Simulation summary

Within DFT-r2SCAN, BiMnCa2O6 (C2/m) is found to have a mean distance from Ca to its 5 nearest neighbours of 2.402 Å. Within DFT-HSE06, In2Ca3As4 (C2/m) is found to have a mean distance from Ca to its 5 nearest neighbours of 3.019 Å. AgMoCa2O6 (C2/m) was studied in DFT-r2SCAN, where its mean distance from Ca to its 5 nearest neighbours equals 2.354 Å.